First-principles data

Within r2SCAN+rVV10, Ge2Se3 (space group Cmc21) is found to have a lowest zone-center optical phonon frequency of -62 cm^-1 and a top of the phonon spectrum at Γ with the LO–TO correction applied of 316 cm^-1.

Within r2SCAN+rVV10, SrSb2S4 (space group R-3m) is found to have a lowest zone-center optical phonon frequency of 30 cm^-1, a top of the phonon spectrum at Γ with the LO–TO correction applied of 298 cm^-1 and a mean polar phonon frequency of 57 cm^-1.

Within r2SCAN+rVV10, massicot (lead monoxide) is found to have a lowest zone-center optical phonon frequency of 57 cm^-1, a top of the phonon spectrum at Γ with the LO–TO correction applied of 534 cm^-1 and a minimum eigenvalue of the static dielectric tensor of 8.70.

BeBF5 (space group Cc) was studied in r2SCAN+rVV10, where its lowest zone-center optical phonon frequency equals 56 cm^-1 and its top of the phonon spectrum at Γ with the LO–TO correction applied equals 1388 cm^-1.

RbTe4 (space group P21/c) was studied in r2SCAN+rVV10, where its lowest zone-center optical phonon frequency equals 23 cm^-1 and its top of the phonon spectrum at Γ with the LO–TO correction applied equals 166 cm^-1.

Within r2SCAN+rVV10, anti-Ruddlesden-Popper Ca4Sb2O is found to have a lowest zone-center optical phonon frequency of 84 cm^-1, a top of the phonon spectrum at Γ with the LO–TO correction applied of 399 cm^-1 and a mean polar phonon frequency of 107 cm^-1.

Within r2SCAN+rVV10, thorium nitride fluoride (space group R-3m) is found to have a lowest zone-center optical phonon frequency of 100 cm^-1, a top of the phonon spectrum at Γ with the LO–TO correction applied of 634 cm^-1 and a minimum eigenvalue of the static dielectric tensor of 15.31.

Within r2SCAN+rVV10, BiB3S6 (space group P21/c) is found to have a lowest zone-center optical phonon frequency of 19 cm^-1 and a top of the phonon spectrum at Γ with the LO–TO correction applied of 986 cm^-1.

BeNaAs (space group P63/mmc) was studied in r2SCAN+rVV10, where its lowest zone-center optical phonon frequency equals 71 cm^-1 and its top of the phonon spectrum at Γ with the LO–TO correction applied equals 625 cm^-1.

Y2ZnSe4 (space group Fd-3m) was studied in r2SCAN+rVV10, where its lowest zone-center optical phonon frequency equals 51 cm^-1 and its phonon ω_max equals 252 cm^-1.

PbBrCl3 (space group P21/c) was studied in r2SCAN+rVV10, where its lowest zone-center optical phonon frequency equals 16 cm^-1 and its top of the phonon spectrum at Γ with the LO–TO correction applied equals 314 cm^-1.

Pb2CsClF4 (space group P4mm) was studied in r2SCAN+rVV10, where its lowest zone-center optical phonon frequency equals 34 cm^-1, its top of the phonon spectrum at Γ with the LO–TO correction applied equals 344 cm^-1 and its mean polar phonon frequency equals 65 cm^-1.

LiBO2 (space group P21/c) was studied in r2SCAN+rVV10, where its lowest zone-center optical phonon frequency equals 116 cm^-1 and its top of the phonon spectrum at Γ with the LO–TO correction applied equals 1608 cm^-1.

Within r2SCAN+rVV10, Sn2SeBr2 (space group P21/m) is found to have a lowest zone-center optical phonon frequency of 31 cm^-1, a top of the phonon spectrum at Γ with the LO–TO correction applied of 187 cm^-1 and a mean polar phonon frequency of 56 cm^-1.

Within r2SCAN+rVV10, SrNaB5O9 (space group P1) is found to have a lowest zone-center optical phonon frequency of 72 cm^-1 and a top of the phonon spectrum at Γ with the LO–TO correction applied of 1501 cm^-1.

CdTl2Se2 (space group Ibam) was studied in r2SCAN+rVV10, where its lowest zone-center optical phonon frequency equals 23 cm^-1 and its phonon ω_max equals 189 cm^-1.

Within r2SCAN+rVV10, Rb2SiSb2 (space group Ibam) is found to have a lowest zone-center optical phonon frequency of 46 cm^-1 and a top of the phonon spectrum at Γ with the LO–TO correction applied of 364 cm^-1.

BiSbS2I2 (space group P21/m) was studied in r2SCAN+rVV10, where its lowest zone-center optical phonon frequency equals 19 cm^-1, its top of the phonon spectrum at Γ with the LO–TO correction applied equals 326 cm^-1 and its mean polar phonon frequency equals 22 cm^-1.

Within r2SCAN+rVV10, Li2Si6O13 (space group Ccc2) is found to have a lowest zone-center optical phonon frequency of 46 cm^-1 and a top of the phonon spectrum at Γ with the LO–TO correction applied of 1286 cm^-1.

Within r2SCAN+rVV10, Tl2I3Br (space group C2/m) is found to have a lowest zone-center optical phonon frequency of 15 cm^-1 and a top of the phonon spectrum at Γ with the LO–TO correction applied of 163 cm^-1.

LaAgI4O12 (space group Cc) was studied in r2SCAN+rVV10, where its lowest zone-center optical phonon frequency equals 32 cm^-1, its top of the phonon spectrum at Γ with the LO–TO correction applied equals 844 cm^-1 and its minimum eigenvalue of the static dielectric tensor equals 10.68.

TiZnCu2S4 (space group I-4) was studied in r2SCAN+rVV10, where its lowest zone-center optical phonon frequency equals 76 cm^-1 and its top of the phonon spectrum at Γ with the LO–TO correction applied equals 443 cm^-1.

Within r2SCAN+rVV10, potassium nitrite (space group Cm) is found to have a lowest zone-center optical phonon frequency of 88 cm^-1 and a top of the phonon spectrum at Γ with the LO–TO correction applied of 1362 cm^-1.

Within r2SCAN, YRh2B2C (space group I4/mmm) is found to have a lowest zone-center optical phonon frequency of 105 cm^-1 and a maximum zone-center phonon frequency without the nonanalytic correction of 1270 cm^-1.